First-principles data

Within PBEsol, HfBa₂Se₄ (space group #139) (remark: doubtful) is found to have an electron effective mass of 0.19 electron masses.
C₆H₁₂N₂S₄ (space group #2) was studied in HSE06+D3(BJ), where its electron effective mass equals 0.62 electron masses.
Sr₂SiGeH₁₂ (space group #166) (+2.4% biaxial strain in the (0001) plane) was studied in GLLB-SC, where its electron effective mass equals 0.36 electron masses.
Within r2SCAN, Al₄CdSbAs₃Se (space group #6) (+1.5% biaxial strain in the (100) plane) is found to have an electron effective mass of 0.12 electron masses.
Pb3HgZnS5 (space group R3m) was studied in r2SCAN, where its electron effective mass equals 0.58 electron masses.
ordered Mg₀.₅Zn₀.₅O (space group #156) (+3% uniaxial strain along [11-20], other dimensions held) was studied in r2SCAN, where its electron effective mass equals 0.27 electron masses.
Within PBEsol+D3, CS₂ (space group #60) (remark: doubtful) is found to have an electron effective mass of 1.70 electron masses.
Within r2SCAN, Al₃YB₂N₆ (space group #156) (at 10 GPa) (remark: doubtful) is found to have an electron effective mass of 1.82 electron masses.
Within rVV10, Ge₂H₄O₂SSe (space group #7) (at 3 GPa) is found to have an electron effective mass of 0.66 electron masses.
CsIF2 (space group P63/mmc) was studied in r2SCAN, where its electron effective mass equals 0.91 electron masses.
Within rVV10, C2Br3N (space group Cmc21) (at 3 GPa) is found to have an electron effective mass of 0.96 electron masses.
Within rVV10, C₁₄H₆Mn₂O₆ (space group #2) (at 3 GPa) (remark: doubtful) is found to have an electron effective mass of 5.58 electron masses.
Within r2SCAN, Al₄SrBaSe₄Te₄ (space group #21) is found to have an electron effective mass of 0.44 electron masses.
Cs3KRb2O6 (space group Imm2) (+2.4% biaxial strain in the (001) plane, other dimensions held) was studied in PBEsol, where its electron effective mass equals 0.62 electron masses.
Within HLE17, GaCaF₅ (space group #71) is found to have an electron effective mass of 0.73 electron masses.
Within r²SCAN-L, Mg5ZnSTe5 (space group P3m1) is found to have an electron effective mass of 0.21 electron masses.
Within vdW-DF3-opt1, SnInO₃ (space group #162) is found to have an electron effective mass of 0.20 electron masses.
Within PBEsol, KNaBeGeBr6 (space group R3) (remark: doubtful) is found to have an electron effective mass of 0.87 electron masses.
Zn₂BeSe₂Te (space group #156) was studied in HSE06, where its electron effective mass equals 0.16 electron masses.
Within PBEsol, AlMoF₆ (space group #225) (remark: doubtful) is found to have an electron effective mass of 4.71 electron masses.
Within PBEsol, a sheet of Sb4SSeTe4 (+1% uniaxial strain along a shortest lattice vector) is found to have an electron effective mass of 0.11 electron masses.
Within PBEsol, Ta3N5 (space group Cmcm) (+0.5% biaxial strain in the (100) plane) is found to have an electron effective mass of 0.39 electron masses.
Within PBEsol, HfO₂ (space group #152) is found to have an electron effective mass of 0.62 electron masses.
Mg8SeTe7 (space group Pmm2) was studied in PBEsol, where its electron effective mass equals 0.18 electron masses.